First-principles data

the transition state of the gas-phase abstraction ZrF4 + SiCl3 → ZrF3 + SiCl3F, doublet path by ωB97X-D3(BJ) → breaking Zr–F bond length 2.29 Å, Mayer bond order for the Zr-F bond being cleaved 0.26, forming Si–F bond length 1.74 Å, Mayer bond order of the forming Si-F bond 0.77
amorphous InGaZnO4 with 6.9 OH per nm², N atom (bonded to 2 C and In; accepting an H bond from O) of intact adsorbed In(NMe2)3, coverage 0.86 per nm² by r2SCAN+rVV10 (remark: one small patch, and a learned potential made the glass; the surface is metastable, as it has a lower form) → shortest N-C bond distance 1.46 Å, largest bonded N–C distance 1.47 Å, bond distance R(N–In) 2.09 Å, hydrogen-bond distance to the H of the donor O–H group 1.60 Å, vertical offset Δz from the highest non-H atom of the pre-adsorption surface 0.6 Å
Ge(100)-p(2×2) (clean, buckled dimers), C atom (bonded to O, and to Ge of the surface) of intact adsorbed CO, coverage 0.78 per nm² by PBEsol ΔSCF on r2SCAN+rVV10 geometries (remark: not checked against measurements; less sure, as electrons probably drifted into a level that the hole pulls down) → C 1s binding energy shift relative to C bonded to O in gas-phase CO -4.99 eV
a-SiOC with 9% C and no H, with a single Rh interstitial, Fermi level at mid-gap by DD-PBE0 on r2SCAN geometries (remark: not checked against measurements; the glass is a bond-switching model; this method may prefer other sites) → energetically favored charge state 0.00 e
α-Al2O3, Ge–C complex (Ge_Al–C_Al), charge 0, C3 symmetry, local vibrational mode: the only one by DFT (r2SCAN) → mode kinetic energy fraction on the defect C 0.75, fraction of the mode's kinetic energy on one O atom 1.50 Å from the defect C atom 0.07, fractional contribution to the mode's kinetic energy from the larger contributor of 2 oxygen atoms 1.51 Å from the defect's carbon 0.07, mode kinetic energy fraction on O at 1.51 Å from the defect C atom (lower value of 2 such neighbors) 0.07, inclination to the c axis of the motion of the carbon atom in the defect 1 degrees
gaseous ReO2(OH), name: hydroxodioxorhenium by G0W0@ωB97X-D3(BJ)//ωB97X-D3(BJ) (remark: not checked against measurements) → vertical ionization energy from occupied level 1 (counted from the HOMO, degenerate levels as one) 9.4 eV, vertical ionization energy from occupied level 2 (counted from the HOMO, degenerate levels as one) 12.2 eV, vertical ionization energy from occupied level 3 (counted from the HOMO, degenerate levels as one) 12.9 eV, vertical ionization energy from occupied level 4 (counted from the HOMO, degenerate levels as one) 13.0 eV, vertical ionization energy from occupied level 5 (counted from the HOMO, degenerate levels as one) 14.1 eV, vertical ionization energy from occupied level 6 (counted from the HOMO, degenerate levels as one) 14.3 eV
ZnO, vacancy–S complex (V_Zn–S_O), charge +1, spin 1/2, about C1 symmetry, nucleus: O with 4 Zn at 1.92 to 1.99 Å, 3.15 Å from the atom with the most spin by hybrid DFT (HSE06) → p-projected spin magnetization within the atom's PAW sphere 0.017 electrons
Ta [Im-3m], Ag on Ta's site at the 1/2⟨111⟩ 71° mixed dislocation, Burgers vector 1/2⟨111⟩, line along ⟨111⟩, glide plane (110), one defect per 8.5 Å of line by r2SCAN on PBEsol geometries (remark: this method missed its lab check) → segregation energy to the dislocation, sign chosen so that positive means attraction 0.22 eV
hydroxylated monoclinic HfO2(-111), with 2.3 terminal OH and 2.3 bridging OH per nm², reaction OH* + MeOH → OMe* + H2O (surface group's replacement), 1.31 nm² cell by transition-state theory on rev-vdW-DF2//r2SCAN+rVV10 (remark: not checked against measurements; the barrier may be largely the molecule's release from another site; the products lie above the transition state) → log10 of the first-order rate constant in s⁻¹ for barrier crossing from the adsorbed state at 100 °C 7.6, log10 of the first-order rate constant in s⁻¹ for barrier crossing from the adsorbed state at 200 °C 8.6, log10 of the first-order rate constant in s⁻¹ for barrier crossing from the adsorbed state at 300 °C 9.3, log10 of the first-order rate constant in s⁻¹ for barrier crossing from the adsorbed state at 400 °C 9.8
gaseous PbI3, name: lead triiodide by G0W0@ωB97X-D3(BJ)//ωB97X-D3(BJ) (remark: not checked against measurements) → vertical ionization energy from occupied level 1 (counted from the HOMO, degenerate levels as one) 8.7 eV, vertical ionization energy from occupied level 2 (counted from the HOMO, degenerate levels as one) 9.8 eV, vertical ionization energy from occupied level 3 (counted from the HOMO, degenerate levels as one) 10.2 eV, vertical ionization energy from occupied level 4 (counted from the HOMO, degenerate levels as one) 10.5 eV, vertical ionization energy from occupied level 5 (counted from the HOMO, degenerate levels as one) 10.8 eV, vertical ionization energy from occupied level 6 (counted from the HOMO, degenerate levels as one) 11.1 eV
amorphous InGaZnO_x (In/Ga/Zn molar ratio 1/4/1), O atom (bonded to 3 Ga; 3.39 Å from the defect) at an O vacancy holding two H (charge 0; as two H on metals; the missing O was bonded to 2 Ga and 1 Zn; nearest metals Ga at 1.8 Å, Ga at 2.4 Å, Zn at 2.6 Å, Ga at 3.0 Å and Ga at 3.6 Å) by HSE06 on r2SCAN geometries (remark: such values missed their lab check; a learned potential made the glass; includes a lasting rearrangement of the glass) → ¹⁷O quadrupole coupling C_Q (eQV_zz/h) 6.00 MHz
reaction Zr(CH3O)(MeCp)(CH3)* → Zr(CH3O)(CH3)* + (MeCp)* on Al-terminated D023-ZrAl3(110) by r2SCAN+rVV10//rev-vdW-DF2 (remark: this method puts whole depositions too far uphill) → reaction energy with each species adsorbed separately 0.96 eV
the reaction HCOOH* + O* → HCOO* + OH* on Mo(110) precovered with 6.2 O per nm², 1.12 nm² cell by rev-vdW-DF2 (remark: this method missed its lab check on clean surfaces' barriers; the layer rearranges into a higher form than its reference, and a lower one may exist) → activation barrier from reactants adsorbed at infinite separation 0.24 eV
gaseous HfCl2(NH2), name: amidodichlorohafnium by binary-encounter-Bethe (BEB) theory on G0W0 levels//ωB97X-D3(BJ) (remark: not checked against measurements) → maximum total electron ionization cross section σ_max 14.5 Å², position of the maximum in the electron ionisation cross-section 68 eV
the gas-phase ligand exchange WCl6 + GeH4 → WHCl5 + GeH3Cl by CCSD(T)//ωB97X-D3(BJ) (remark: not checked against measurements) → heat of reaction ΔH at 298 K 13.6 kJ mol⁻¹
amorphous Ga-Zn oxide (Ga:Zn = 1:5), O atom (bonded to 4 Zn; 2.86 Å from the defect) at an O vacancy with one H 2.6 Å away (charge -1; as H on metal; the missing O was bonded to 1 Ga and 2 Zn; the metals nearest to the vacant site are Zn at 1.4 Å, Zn at 1.5 Å, Zn at 1.8 Å, Ga at 2.5 Å and Zn at 2.9 Å) by HSE06 on r2SCAN geometries (remark: such values missed their lab check; a learned potential made the glass; it may ionize in a larger cell; metals trap two of the electrons, and in HSE06 such forms are almost never as stable as charge +1) → ¹⁷O quadrupole coupling C_Q (eQV_zz/h) -2.52 MHz
amorphous GaZnO_x (Ga/Zn = 1/1), O atom (bonded to 2 Ga and 1 Zn at 1.80 to 1.96 Å), defect-free, quenched sample 8 by r2SCAN with semicore states (remark: such values missed their lab check; a learned potential made the glass) → ¹⁷O quadrupole coupling C_Q (eQV_zz/h) 3.79 MHz
the reaction SiCl2* → SiCl* + Cl* on Si-terminated Mo3Si(110) precovered with 14.8 Si per nm², 1.35 nm² cell by harmonic transition-state theory on RPBE//rev-vdW-DF2 (remark: the layer has a lower arrangement that the search missed) → log10 of the reactive sticking probability at 300 °C -1.0
one adsorbed cobalt atom at a step with a triangular microfacet (B type) on the (0001) surface of zirconium by transition-state theory on PBEsol (remark: the same calculation in r2SCAN+rVV10 missed its lab check on barriers; functionals disagree on its spin) → hopping rate per path for step descent at 25 °C 2.9e-10 s⁻¹, hopping rate per path for step descent at 100 °C 7.7e-06 s⁻¹, hopping rate per path for step descent at 250 °C 0.85 s⁻¹, hopping rate per path for step descent at 400 °C 530 s⁻¹
glassy MgAl2O4, one Ar atom, at one cell's bottleneck, in a ring of 3 Al, 3 Mg and 6 O atoms, centred 1.5 Å from the nearest atom of the undisturbed glass, closest contact Ar to Mg 2.57 Å by r2SCAN on r2SCAN+rVV10 geometries (remark: not checked against measurements; a learned potential made the glass; bonds of the glass change) → permeation barrier (highest point on the lowest-barrier path through the glass, relative to the free gas) 4.41 eV, migration barrier from the lowest-energy site to the highest saddle point on the most favorable path through the glass 2.74 eV
gaseous GaBr3(SMe2), name: tribromo(dimethyl sulfide)gallium by binary-encounter-Bethe (BEB) theory on G0W0 levels//ωB97X-D3(BJ) (remark: not checked against measurements) → total electron-impact ionization cross section at 100 eV 24.0 Å², total electron-impact ionization cross section at 200 eV 18.5 Å², total electron-impact ionization cross section at 500 eV 10.7 Å², total electron-impact ionization cross section at 1000 eV 6.51 Å²
c-In2O3, Sn–N complex (Sn_In–N_O), charge +1, spin 1/2, on the In site with 6 O at a mean 2.18 Å, about C1 symmetry, nucleus: In with 5 O at 2.13 to 2.33 Å and 1 N at 2.22 Å, 2.22 Å from the atom with the most spin by hybrid DFT (HSE06) (remark: the isotropic part lacks core polarization) → Fermi contact hyperfine parameter a of ¹¹⁵In -143 MHz, axial component of the ¹¹⁵In hyperfine tensor, (A∥ − a_iso)/2 -3.34 MHz
wurtzite GaN [P63mc], vacancy of Ga next to interstitial F, net spin 1 μB at charge -1 and 0 μB at charge -2 by DFT (r2SCAN) (remark: the spin is unsure; such barriers missed their lab check, and real ones can be far lower) → ΔEb for electron capture, q = -1 (classical, from potential energy curves along the configuration coordinate) 0.06 eV, nonradiative electron capture barrier in the Marcus approximation, charge state -1 before capture 0.11 eV, Marcus-theory energy barrier to hole capture, initial charge -2 0.68 eV
bare W(110), C atom (bonded to 2 H and 2 C) of intact adsorbed Si(nPr)Cl3, coverage 0.88 per nm² by RPBE ΔSCF on r2SCAN+rVV10 geometries (remark: its lab check passed, but had no case like this; at best metastable, as a reacted form is lower) → C 1s core-level binding energy relative to EF (calibrated against one experimental peak) 285.23 eV